We ran DFT (r2SCAN) on magnesium niobium oxide (Mg$_{3}$Nb$_{6}$O$_{11}$) (P$\bar{3}$m1) and found that its static dielectric constant κ is 12.9. We ran r2SCAN and r2SCAN+rVV10 on C$_{6}$H$_{12}$Cl$_{2}$GeSe$_{2}$ (Cmc2$_{1}$) and found that its static dielectric constant κ is 6.0. We ran DFT (r2SCAN) on CaLa$_{2}$GeO$_{6}$ (R$\bar{3}$) and found that its static dielectric constant κ is 26.1. We ran DFT (r2SCAN) on SrAl$_{4}$Sb$_{2}$O$_{12}$ (I4/m) and found that its static dielectric constant κ is 12.7. We ran r2SCAN and r2SCAN+rVV10 on cadmium zinc telluride (Cd$_{7}$ZnTe$_{8}$) (F$\bar{4}$3m) and found that its static dielectric constant κ is 10.5. When Mg2Al2Te2S3 (P-3m1) is calculated with r2SCAN and r2SCAN+rVV10, the static dielectric constant κ is 10.9. We ran DFT (r2SCAN) on Sr4O(SeO3)Se2 (Pm) and found that its static dielectric constant κ is 12.8. We ran DFT (r2SCAN) on Sr$_{3}$B$_{2}$S$_{6}$ (C2/c) and found that its static dielectric constant κ is 9.0. When magnesium nickel oxide (Mg$_{7}$NiO$_{8}$) (P4/mmm) is calculated with PBEsol+U, the static dielectric constant κ is 10.5. When Zn$_{4}$P$_{6}$ON$_{12}$ (I$\bar{4}$3m) is calculated with DFT (r2SCAN), the static dielectric constant κ is 8.6. When barium aluminum hydride (Ba$_{2}$AlH$_{7}$) (C2/c) is calculated with DFT (r2SCAN), the static dielectric constant κ is 11.0. When bismuth oxide (BiO$_{2}$) (Pmc2$_{1}$) is calculated with DFT (r2SCAN), the static dielectric constant κ is 16.2.